Calculated properties

1. Pd2Co8Ni [C2/m]: PBEsol atomic volume 11.3 Å^3/atom